Calculated properties

- Cs2BaSnBr5Cl (Amm2): HSE06@PBE calculated Eg 2.54 eV